Computed values

Q: What does r²SCAN give for a Ga atom (bonded to 5 O; 2.76 Å from the defect) at interstitial H (charge -1; as a hydroxyl; nearest metals In at 2.6 Å, In at 2.6 Å, Ga at 2.7 Å, Ga at 2.8 Å and In at 2.8 Å) in low-density a-InGaZnO₄ model with ρ = 5.24 g·cm⁻³ (remark: such values missed their lab check; a learned potential made the glass; metals trap two of the electrons, and in HSE06 such forms are almost never as stable as charge +1)?
A: The ⁷¹Ga quadrupole coupling C_Q (eQV_zz/h) is 16.9 MHz and the asymmetry parameter of the nuclear quadrupole interaction is 0.08.